Computed values

Formula  Space group  Case  Method  Average volume per atom [Å³ per atom]
rhombohedral ordered In0.5Al0.5P0.5Sb0.5  R3m  +1.2% uniaxial strain parallel to [1-100]  MACE-MPA-0 (machine-learned potential)  27.9
K2MgTiTe4  I-42m  -  r2SCAN meta-GGA  34.2
rhombohedral Ga5N3As2  R3m  at a pressure of 2.5 GPa  HSE06 hybrid DFT  15.2
alpha-krypton difluoride  -  at a pressure of 4 GPa  HSE06+D3  16.0
PdAuCuSn  P-1  -  SG4  15.9
cubic Co3Si  Fm-3m  -  HSE06 hybrid DFT  10.9
trigonal ordered In0.5Ga0.5As0.75Sb0.25  P3m1  (0001) biaxial strain, ε = -0.5%  r2SCAN meta-GGA  27.0
orthorhombic In3AlNSb3  Amm2  -  PET-OMAD-S (machine-learned potential)  27.6